Compound	Symmetry	Method	Magnetisation [T]
KNpO₃	No. 62	r2SCAN+U	0.29